DFT results

Within r2SCAN+rVV10, the reaction Mo(cht)(CO)3 → Mo(cht)(CO)2* + CO* (Mo(cht)(CO)3 = tricarbonyl(cycloheptatriene)molybdenum) on clean (100)-oriented TiN surface (slab cell with a surface area of 1.16 nm²) is found to have a dTS(Mo–C) of the bond cleaved in the reaction of 2.45 Å, a lower bound on the imaginary frequency of the transition state of 63 cm^-1 and a zero-point energy correction to the transition-state energy relative to the separated reactants of -0.06 eV.

Within r2SCAN+rVV10, a surface Mo atom (bonded to 10 Mo, and to S of the adsorbate; level with the adsorbate-free surface's top heavy atom; one of 2 alike) beside reacted MeSH (split into CH3S (on Mo) and H (on Mo)) on clean (110) surface of molybdenum (adsorbed at an areal density of 0.89/nm²) (remark: other products may be lower) is found to have a length of the shortest molybdenum–molybdenum bond of 2.69 Å, a Mo-Mo bond length (max) of 3.22 Å and a d(Mo–S_ads) of 2.41 Å.

Within optB88-vdW//rev-vdW-DF2, HCN_ad → CH_ad + N_ad on TiSi₂(021) (C49 phase, Si termination, axes b > c > a) (remark: the same calculation in rev-vdW-DF2 missed its lab check) is found to have an energy barrier for the surface reaction from the adsorbed initial state of 0.79 eV and a saddle-point energy with respect to the gaseous reactant of -1.12 eV.

Within transition-state theory on HSE06-D3(BJ)//r2SCAN+rVV10, the reaction O-H* + MoCl5 → O-MoCl4* + HCl at a full inhibitor layer of 3-hexyne (bound by hexyne + H* → C6H11*; 2.5 per nm²), less one molecule per cell, on amorphous HfO₂ surface bearing 6.7 OH groups per nm² (1.19 nm² surface unit cell, gas-phase pressure of 10 Pa) (remark: not checked against measurements; from a constrained structure, not a true saddle; one patch of a glass that a learned potential made; the true top may be higher; with estimated vibrations) is found to have a log10 of the net turnover frequency in s⁻¹ at 250 °C, neglecting competing reactions of 4.1, a log10 of the net turnover frequency in s⁻¹ at 400 °C, neglecting competing reactions of 4.1 and a log10 of the net turnover frequency in s⁻¹ at 550 °C, neglecting competing reactions of 4.0.

A surface Ga atom (bonded to 5 O; 1.8 Å below the surface's top heavy atom) of amorphous InGaZnO₄ bearing 6.9 OH groups per square nanometer was studied in r2SCAN ΔSCF on r2SCAN+rVV10 geometries (remark: its lab check passed, but had no case like this; one small patch, and a learned potential made the glass; the surface is metastable, as it has a lower form), where its binding energy offset of the gallium 2p3/2 photoemission peak from the substrate's own peak equals 0.54 eV, its initial-state contribution to the substrate-referenced gallium 2p3/2 binding-energy shift equals 0.10 eV and its Ga 2p3/2 core-level shift from the substrate line (final-state part only) equals 0.44 eV.

the reaction cyclo[CCCHCHCHCH]* → CHCHCHCCCH* on Si-terminated hexagonal MoSi2(10-11) was studied in optB88-vdW//rev-vdW-DF2 (remark: not checked against measurements), where its reaction energy relative to isolated adsorbed species, without coadsorbate interactions equals 0.79 eV.

A surface Ge atom (bonded to H, 2 Si and Ge; 1.6 Å below the surface's top heavy atom; one of 2 alike) of Si₀.₅Ge₀.₅(100) with Si–OH and Ge–H on every dimer, alternating sides along the dimer row was studied in PBEsol ΔSCF on r2SCAN+rVV10 geometries (remark: one random arrangement of the alloy; a 3p hole stands in for the 3d one), where its Ge 3d5/2 XPS binding energy on the vacuum scale with single-line experimental calibration equals 33.52 eV and its binding energy offset of the germanium 3d5/2 photoemission peak from the substrate's own peak equals 0.15 eV.

The reaction AlH3(NMe3) → AlH2(NMe3)* + H* (AlH3(NMe3) = trihydrido(trimethylamine)aluminium) at a full inhibitor layer of aniline (bound by aniline → C6H6N* + ½ H2; 1.9 per nm²) on bare ruthenium(0001) (slab cell with a surface area of 1.57 nm²) was studied in optB88-vdW//r2SCAN+rVV10 (remark: not checked against measurements; no path to this product was searched), where its final-state energy with products adsorbed, relative to reactants at infinite separation equals -2.99 eV.

A surface O atom (bonded to Si, and to Mo of the adsorbate; level with the adsorbate-free surface's top heavy atom) beside the adsorbed product of the step O-H* + MoO2Cl2 → O-MoO2Cl* + HCl on OH-covered 4H-SiC (0001) face (one OH per topmost silicon atom) (adsorbed at an areal density of 1.02/nm²) was studied in HSE06 ΔSCF on r2SCAN+rVV10 geometries (remark: its lab check passed, but had no case like this; an idealized termination; the product may have lower forms), where its binding energy Eb of the oxygen 1s level with respect to the vacuum level of the surface without adsorbates (calibrated to one measured line) equals 535.57 eV.

Within r2SCAN, grain-boundary Ag in fcc Cu (Σ17 symmetric tilt, (410) plane, [001] axis) (solute at the most compressed Cu site of the GB, 1 atom per 0.79 nm²) (remark: this method missed its lab check) is found to have a segregation energy relative to a substitutional site in bulk Cu (negative = favorable segregation) of 0.32 eV.

Within r2SCAN-D4/SMD//B3LYP-D4, the aqueous cleavage of the Si-O bond of Si(CH3)2-O in the ring Si(CH3)2O(SiH2O)2 (a cluster model of a low-k organosilicate) by OH⁻ (3 further explicit waters, etchant at 1 mol/L, associative path) (remark: this method missed its lab check) is found to have a complexation free energy at 25 °C (reactant complex minus separated reactants) of 33.3 kJ mol⁻¹, a ΔG‡(TS1) vs. separated reactants (Si–O formation, 25 °C) of 56.4 kJ mol⁻¹, a free energy of the adduct intermediate relative to the isolated reactants at 25 °C of 42.8 kJ mol⁻¹, a ΔG of TS2 vs. separated reactants (Si–O cleavage, 25 °C) of 46.9 kJ mol⁻¹ and a relative Gibbs energy of the post-reaction complex (25 °C, separated reactants as zero) of -25.3 kJ mol⁻¹.

The reaction Co* + 2 Cl* + 2 CH3CN(g) → Co vacancy + CoCl2(CH3CN)2(g) at a top Co atom (originally bonded to 5 Cl) on CoCl2(10-14) (1.49 nm² cell) was studied in r2SCAN+rVV10 (remark: not checked against measurements), where its net reaction energy per atom removed equals 0.88 eV.

Within PBEsol, a single Ru atom adsorbed on Rh(111) (remark: the same calculation in r2SCAN+rVV10 missed its lab check on barriers; functionals disagree on its spin) is found to have a lowest hopping diffusion barrier of 0.228 eV.

PF₂* on Ir(111) was studied in rev-vdW-DF2, where its net QTAIM charge on the adsorbate equals 0.14 e, its adsorbate-induced work function change, one adsorbate per 1.03 nm² equals 0.05 eV and its upper end of the adsorbate's harmonic vibrational spectrum equals 822 cm^-1.

Within r2SCAN+rVV10, ZnMe2 adsorbed on Si(111), with one H on each top Si atom (coverage 0.87 per nm², intact) is found to have a net atoms-in-molecules (Bader) charge on the adsorbate of -0.01 e and a ΔE_vac on adsorption of 0.06 eV.

Within LC-ωPBE-D3(BJ)/SMD//B3LYP-D4, acidic Si–N hydrolysis (cluster: Si(CH₃)(NH₂)₂-NHSiH₃, model for: SiCN, etchant: aq. H₃O⁺) (microsolvated by 3 extra waters, 1 mol/L etchant, associative route) (remark: this method missed its lab check) is found to have a ΔG(isolated reactants → Si–N cleavage TS4) at 25 °C of -34.1 kJ mol⁻¹ and a relative Gibbs energy of the post-reaction complex (25 °C, separated reactants as zero) of -102.0 kJ mol⁻¹.